Computed values

## K3SmGa3B12S12I in P6322, at 300 K
r2SCAN meta-GGA results
size of cubic forces relative to harmonic forces in per cent for classical thermal motion: 15
percent 4-phonon contribution to τ⁻¹ of heat-carrying phonons: 17
Wigner coherence term as a percentage of total κ_L: 54

## CsIO3 in Pmn21
r2SCAN meta-GGA results
√⟨u_a²⟩ of O at 298 K: 0.153 Å
√⟨u_b²⟩ of O at 298 K: 0.156 Å
root mean square atomic displacement (O, ∥ c, 298 K): 0.153 Å

## monoclinic SrZr(AsO4)2 in C2/m
r2SCAN meta-GGA results
remark: has imaginary modes; without LO-TO splitting
ω_max(Γ): 947 cm-1

## rhombohedral KCd4As3 in R-3m
r²SCAN+SOC results
remark: The undoped crystal's own electrons and holes change the coefficient by 10 μV/K or more up to 10¹⁹ per cm³ at 300 K, up to 10²⁰ at 600 K and up to 10²⁰ at 900 K, and the second set's often at heavier doping and lower temperature too. Those values, of which some even have their sign reversed, hang on the gap, and on giving electrons and holes the same relaxation time. r2SCAN usually makes a gap too narrow
undoped thermopower S at 300 K with relaxation time inversely proportional to the DOS: -152 μV/K
undoped thermopower S at 600 K with relaxation time inversely proportional to the DOS: -139 μV/K
undoped thermopower S at 900 K with relaxation time inversely proportional to the DOS: -117 μV/K